Q: What does DFT-PBEsol give for ZrTi3O2S2 (space group P3m1) (on the lattice of ZrTi3C2S2)?
A: The N(E) within ~0.2 eV of EF is 0.680 states/eV per atom.

Q: What does DFT (r2SCAN) give for the lanthanum lutetium oxide La2LuO3 (space group P-3m1)?
A: The N(E) within ~0.2 eV of EF is 0.462 states/eV per atom.

Q: What does DFT (LDA) give for CaScCu2Pb2 intermetallic (space group P-3m1) (+1.5% biaxial strain in the (0001) plane)?
A: The N(E) within ~0.2 eV of EF is 0.454 states/eV per atom and the average of the two in-plane principal stresses (tension taken as positive) is 2.267 GPa.

Q: What does DFT-PBEsol give for RuCu8 intermetallic (space group I4/mmm)?
A: The N(E) within ~0.2 eV of EF is 0.684 states/eV per atom, the polycrystalline shear modulus in the Voigt-Reuss-Hill approximation is 54.41 GPa, the polycrystalline Young's modulus (Hill) is 148.4 GPa, the second-order elastic constant C11 is 285.7 GPa, the second-order elastic constant C12 is 96.96 GPa and the second-order elastic constant C13 is 165.6 GPa.